Calculated properties

ferroelectric Pca2_1 ZrO$_{2}$(001) film sandwiched between Ti-terminated TiN(111) electrodes under short-circuit conditions, 8 cation planes thick, rock-salt TiN strained to fit the film, abrupt single-domain model, polarization counted from cubic fluorite, with 1/2 O removed for each outermost cation at its top interface, polarized away from the top interface, at the interface that the polarization points away from / r2SCAN+rVV10 (remark: not checked against measurements) / areal density of contacts from the film's O to the electrode's Ti: 11.3 per nm² / shortest length of contacts from the film's O to the electrode's Ti: 2.05 Å / mean length of contacts from the film's O to the electrode's Ti: 2.12 Å / areal density of contacts from the film's Zr to the electrode's Ti: 23.8 per nm² / shortest length of contacts from the film's Zr to the electrode's Ti: 2.95 Å / mean length of contacts from the film's Zr to the electrode's Ti: 3.38 Å